Computed values

- Pd7Pt3 in Amm2: PET-OMat-S (machine-learned potential) (remark: without LO-TO splitting) highest phonon wavenumber at q = 0 (without LO–TO splitting) 205 cm⁻¹
- Cd2GeO4 (cadmium orthogermanate) in I-42d: SG4 average electron effective mass 0.22 m_0 [lab value: Cd2GeO4 (amorphous): electron mass 0.33 m_e]
- Ti5Cu3Ru2 in P3m1, on the lattice of Ti5Cu3Al2: r²SCAN computed VBM–CBM gap 0.00 eV
- HgCu2GeTe4 in Aem2: PET-MAD-S 1.6 (machine-learned potential) speed of sound (shear waves, polycrystal) 1.604 km/s, elastic-constant Debye temperature TD 174.4 K
- FeIr4 in R-3m: r²SCAN (remark: doubtful: two programs disagree under PBEsol) atomic volume 13.9 Å3/atom
- IrPtNi2Al4 in I4mm, +3% uniaxial strain along [110], other dimensions held: HSE computed VBM–CBM gap 0.00 eV
- Be2Cd3Se4Te in R3m, +3% axial strain along [0001] at fixed cross-section: HSE mean nearest-neighbour distance 2.505 Å, d_min(Be–first shell) 2.241 Å, largest Be–ligand distance in the first coordination shell 2.465 Å
- MnP-type ruthenium monophosphide: optB88-vdW near-Fermi-level density of states (DOS, window half-width ≈ 0.4 eV) 0.469 states/eV per atom
- Ni8PtFeMn2 in Cm, ε_biax = -0.8% in the (100) plane: GGA-PBEsol near-Fermi-level density of states (DOS, window half-width ≈ 0.4 eV) 0.901 states/eV per atom, spin polarisation of the electronic states near the Fermi level -3.55 %, max. atomic spin moment ms 3.191 μ_B, energy difference ΔE with respect to the unstrained lattice 1.906 meV atom⁻¹, average in-plane stress (tensile positive) -3.386 GPa
- Pb2CaO5 in C2/c: mBJ (remark: doubtful) hole effective mass mh* harmonically averaged over directions 1.807 m_0
- C28H24N2O4S4 in P-1, at 2 GPa: r²SCAN+D3(BJ) largest C–ligand distance in the first coordination shell 1.478 Å
- Mg4Zn4Se7Te in P3m1: PET-OMat-S (machine-learned potential) VRH shear modulus G 18.74 GPa, VRH-averaged elastic modulus E 49.64 GPa, elastic constant C11 72.73 GPa, elastic constant C12 35.23 GPa, elastic constant C13 30.13 GPa, elastic constant C33 87.46 GPa
- zinc metagermanate ilmenite: HSE computed smallest valence-to-conduction band gap at the same k-point 4.607 eV, hole effective mass mh* harmonically averaged over directions 1.990 m_0
- Cu2SiSe3 in Cc, ε_biax = -1.6% in the (010) plane: N12-SX computed VBM–CBM gap 1.58 eV
- Mn6GaSn in P4/mmm: GGA-PBEsol (remark: not the ground state; doubtful; without LO-TO splitting) highest phonon wavenumber at q = 0 (without LO–TO splitting) 291 cm⁻¹
- Rh10MoV in Imm2: SevenNet-0 (machine-learned potential) (remark: without LO-TO splitting) highest phonon wavenumber at q = 0 (without LO–TO splitting) 209 cm⁻¹
- TaNb5 in P-62m: LDA (VWN) near-Fermi-level density of states (DOS, window half-width ≈ 0.2 eV) 1.381 states/eV per atom
- Ni6PtCr in P4/mmm: PET-OMat-S (machine-learned potential) VRH shear modulus G 86.85 GPa, VRH-averaged elastic modulus E 227.0 GPa, maximum zone-centre vibrational frequency of the computational cell 273.4 cm⁻¹, Poisson's ratio νH in the Hill approximation 0.307, polycrystalline longitudinal sound velocity 5.370 km/s, speed of sound (shear waves, polycrystal) 2.836 km/s
- Pt4P2O9 in Pnma: r²SCAN density 8.682 g/cm3, mean nearest-neighbour distance 1.683 Å, lattice constant a 7.868 Å, b-axis lattice constant 6.453 Å, lattice constant c 14.86 Å, Pt-site bond length averaged over the 5 nearest neighbours 2.265 Å
- NiSiP2 in R3m: r²SCAN near-Fermi-level density of states (DOS, window half-width ≈ 0.4 eV) 0.379 states/eV per atom, ΔE relative to the P-4m2 configuration 29.55 meV atom⁻¹
- Pt5Ba6O15 in R32: r²SCAN atomic volume 15.7 Å3/atom
- In2CuNi in P-6m2: r²SCAN near-Fermi-level density of states (DOS, window half-width ≈ 0.2 eV) 0.496 states/eV per atom
- SnGaPt2Mg4 in P-6m2: HSE near-Fermi-level density of states (DOS, window half-width ≈ 0.2 eV) 0.145 states/eV per atom
- Al8N4AsP3 in Cm: HSE heat of formation -0.81 eV/atom